Calculated properties

Within MACE-MPA-0+D3(BJ) (machine-learned potential), the point defect Vac<sub>S</sub><sup>×</sup> (site 3 of 4) in orthorhombic MoS<sub>8</sub>W<sub>3</sub> (No. 25) (24-atom supercell, referenced to the pure elements) is found to have an E<sub>f</sub> of 3.48 eV.

The point defect Vac<sub>Ru</sub><sup>×</sup> (next to 3 Pt and 9 Ru) in orthorhombic PtRu<sub>3</sub> (No. 44) (supercell of 36 atoms, under ruthenium-rich conditions) was studied in PBEsol, where its E<sub>f</sub> equals 1.96 eV.

Within PBE+D3, the point defect Vac<sub>Bi</sub><sup>×</sup> in hexagonal Li<sub>3</sub>Bi (trilithium bismuthide) (No. 194) (supercell of 24 atoms, under lithium-rich conditions) is found to have an E<sub>f</sub> of 0.90 eV.

Within LAK, the point defect Mg<sub>Li</sub><sup>×</sup> (site 1 of 5) in orthorhombic Li<sub>4</sub>Mg<sub>2</sub>SiSn (No. 35) (32-atom supercell, referenced to the pure elements) (remark: doubtful: it includes the strain energy of another functional's geometry) is found to have an E<sub>f</sub> of 1.02 eV.

Within SevenNet-0 (machine-learned potential), the point defect O<sub>i</sub><sup>×</sup> in orthorhombic AlGa<sub>2</sub>N<sub>3</sub> (No. 44) (30-atom supercell, referenced to the pure elements) is found to have an E<sub>f</sub> of 1.50 eV.

Within SevenNet-0 (machine-learned potential), the point defect Vac<sub>Te</sub><sup>×</sup> (next to 3 Cd and 1 Hg) in triclinic Cd<sub>3</sub>Hg<sub>3</sub>Se<sub>2</sub>Te<sub>4</sub> (No. 1) (24-atom supercell, referenced to the pure elements) is found to have an E<sub>f</sub> of 1.57 eV.

Within PBE, the point defect Vac<sub>B</sub><sup>×</sup> (site 1 of 3) in triclinic BLaN<sub>2</sub> (No. 2) (24-atom supercell, referenced to the pure elements) (remark: doubtful: it includes the strain energy of another functional's geometry) is found to have an E<sub>f</sub> of 5.38 eV.

Within LDA, the point defect Vac<sub>W</sub><sup>×</sup> in hexagonal Al<sub>5</sub>W (No. 182) (supercell of 36 atoms, under aluminum-rich conditions) (remark: doubtful: it includes the strain energy of another functional's geometry) is found to have an E<sub>f</sub> of 1.72 eV.

The point defect H<sub>i</sub><sup>×</sup> in rhombohedral AlC<sub>2</sub>V (No. 160) (28-atom supercell, referenced to the pure elements) was studied in PBEsol, where its E<sub>f</sub> equals 0.15 eV.

The point defect Vac<sub>Ni</sub><sup>×</sup> (10-fold site) in hexagonal Ni<sub>17</sub>Th<sub>2</sub> (No. 194) (supercell of 38 atoms, under thorium-rich conditions) was studied in PBEsol, where its E<sub>f</sub> equals 1.39 eV.

The point defect Vac<sub>Cr</sub><sup>×</sup> (site 3 of 4) in rhombohedral Cr<sub>4</sub>S<sub>3</sub>Se<sub>3</sub> (No. 146) (30-atom supercell, referenced to the pure elements) was studied in r2SCAN, where its E<sub>f</sub> equals 4.21 eV.

The point defect Vac<sub>Zn</sub><sup>×</sup> (site 1 of 5) in monoclinic Se<sub>2</sub>Te<sub>3</sub>Zn<sub>5</sub> (No. 8) (30-atom supercell, referenced to the pure elements) was studied in rSCAN (remark: doubtful: it includes the strain energy of another functional's geometry), where its E<sub>f</sub> equals 2.92 eV.

Within PET-OMAD-S (machine-learned potential), the point defect Li<sub>i</sub><sup>×</sup> in tetragonal CGe<sub>2</sub>Si<sub>5</sub> (No. 82) (32-atom supercell, referenced to the pure elements) is found to have an E<sub>f</sub> of 0.29 eV.

A neutral Ta vacancy in Li2TaNbO6 (R3) (40-atom cell, from the pure elements) was studied in LDA (remark: doubtful: it includes the strain energy of another functional's geometry), where its E<sub>f</sub> equals 17.85 eV.

Within PBE, the point defect Vac<sub>Si</sub><sup>×</sup> (site 1 of 5) in orthorhombic GeSi<sub>7</sub>W<sub>4</sub> (No. 38) (24-atom supercell, referenced to the pure elements) is found to have an E<sub>f</sub> of 2.29 eV.

The point defect Vac<sub>Pd</sub><sup>×</sup> in trigonal PdSe (palladium monoselenide) (No. 164) (supercell of 36 atoms, under palladium-rich conditions) was studied in PBEsol, where its E<sub>f</sub> equals 0.39 eV.

The point defect Vac<sub>Se</sub><sup>×</sup> in hexagonal NbS<sub>2</sub>Se<sub>2</sub>W (No. 187) (24-atom supercell, referenced to the pure elements) was studied in PET-OMat-S (machine-learned potential) (remark: doubtful: it includes the strain energy of another functional's geometry), where its E<sub>f</sub> equals 3.18 eV.

The point defect Vac<sub>K</sub><sup>×</sup> in cubic AgF<sub>6</sub>GeK (No. 216) (36-atom supercell, referenced to the pure elements) was studied in PBEsol+D3(BJ) (remark: doubtful: it includes the strain energy of another functional's geometry), where its E<sub>f</sub> equals 5.45 eV.

A neutral Zn vacancy (site 2 of 2) in CdZn3S2Se2 (Cmm2) (32-atom cell, from the pure elements) was studied in PBEsol, where its E<sub>f</sub> equals 3.46 eV.

A neutral Cd vacancy (site 1 of 2) in MgCdZnO3 (P3m1) (36-atom cell, from the pure elements) was studied in r2SCAN, where its E<sub>f</sub> equals 5.55 eV.

The point defect Vac<sub>Al</sub><sup>×</sup> (site 1 of 2) in rhombohedral Al<sub>2</sub>Ga<sub>3</sub>InP<sub>6</sub> (No. 146) (24-atom supercell, referenced to the pure elements) was studied in r2SCAN+rVV10 (remark: doubtful: it includes the strain energy of another functional's geometry), where its E<sub>f</sub> equals 5.40 eV.

The point defect Y<sub>Sc</sub><sup>×</sup> in rhombohedral Ga<sub>2</sub>N<sub>5</sub>Sc<sub>2</sub>Y (No. 166) (30-atom supercell, referenced to the pure elements) was studied in r2SCAN, where its E<sub>f</sub> equals 0.83 eV.

The point defect Vac<sub>Na</sub><sup>×</sup> in hexagonal AsCuNa (No. 194) (24-atom supercell, referenced to the pure elements) was studied in r2SCAN (remark: doubtful: it includes the strain energy of another functional's geometry), where its E<sub>f</sub> equals 2.45 eV.

Within PBEsol, a neutral Te-on-Se antisite in a sheet of Al2TeSe (36-atom cell, from the pure elements) is found to have an E<sub>f</sub> of 0.59 eV.

Within LDA, the point defect Vac<sub>Ge</sub><sup>×</sup> (next to 4 Si) in tetragonal GeSi (No. 119) (supercell of 30 atoms, under silicon-rich conditions) (remark: doubtful: it includes the strain energy of another functional's geometry) is found to have an E<sub>f</sub> of 4.15 eV.

The point defect La<sub>i</sub><sup>×</sup> in hexagonal lanthanum(III) oxide (No. 164) (supercell of 30 atoms, under lanthanum-rich conditions) was studied in PBEsol, where its E<sub>f</sub> equals 4.72 eV.

Within MACE-MPA-0 (machine-learned potential), a neutral Al vacancy in Al2NP (R-3m) (28-atom cell, from the pure elements) is found to have an E<sub>f</sub> of -0.76 eV.

The point defect Vac<sub>C</sub><sup>×</sup> (next to 3 Nb and 3 Ta) in trigonal C<sub>3</sub>NbTa<sub>2</sub> (No. 164) (24-atom supercell, referenced to the pure elements) was studied in r2SCAN, where its E<sub>f</sub> equals 0.74 eV.

Within r2SCAN, the point defect In<sub>Sc</sub><sup>×</sup> (site 1 of 2) in monoclinic InN<sub>4</sub>Sc<sub>2</sub>Y (No. 10) (32-atom supercell, referenced to the pure elements) is found to have an E<sub>f</sub> of 4.56 eV.

Within PBEsol, the point defect Vac<sub>Cs</sub><sup>×</sup> in orthorhombic Br<sub>2</sub>ClCsSc (No. 65) (+2.25% biaxial (110) strain, 30-atom supercell, elemental reference states) is found to have an E<sub>f</sub> of 1.25 eV.

A neutral O vacancy (site 6 of 10) in In4AsPO10 (P1) (32-atom cell, from the pure elements) was studied in PBE, where its E<sub>f</sub> equals 4.12 eV.

Within PBEsol, the point defect Vac<sub>N</sub><sup>×</sup> (next to 3 Al and 1 Ga) in trigonal AlGaN<sub>2</sub> (No. 156) (36-atom supercell, referenced to the pure elements) is found to have an E<sub>f</sub> of 5.52 eV.